Simulation summary

AlRe₂Ti₃ in P4/mmm by r2SCAN meta-GGA → density 9.76 g/cm³, energy above competing phases 6 meV/atom, cohesive energy 5.97 eV/atom, states at Fermi level 0.63 per eV per atom
LaScTeO6 in P-31c by r2SCAN meta-GGA → density 5.33 g/cm³, energy above competing phases 7 meV/atom, cohesive energy 5.74 eV/atom
Ni₅O₈ in R3̄m by r2SCAN+U → density 5.25 g/cm³, energy above competing phases 59 meV/atom
ScSiTe₃ in P2₁/m by r2SCAN+rVV10 → density 5.24 g/cm³, energy above competing phases 184 meV/atom, cohesive energy 3.93 eV/atom, states at Fermi level 0.32 per eV per atom
AlEr₂ in Pnma by r2SCAN meta-GGA → density 7.90 g/cm³, energy above competing phases -22 meV/atom, states at Fermi level 0.71 per eV per atom; vs experimental value: density 8.062 g/cm³ (X-ray density)
orthorhombic GeMnN₂ by r2SCAN meta-GGA → density 5.46 g/cm³, energy above competing phases 7 meV/atom, cohesive energy 4.57 eV/atom; vs experimental value: density 5.15 g/cm³ (MgGeN2 type, orthorhombic, hydrostatic displacement in CCl4)
Ge₃₂NSe₃₁ in Pm3̄m by r2SCAN meta-GGA → density 5.70 g/cm³, energy above competing phases 143 meV/atom, cohesive energy 3.33 eV/atom, states at Fermi level 0.12 per eV per atom
HfMgO₁₂S₃ in R3c by r2SCAN meta-GGA → density 3.31 g/cm³, energy above competing phases -29 meV/atom, cohesive energy 5.11 eV/atom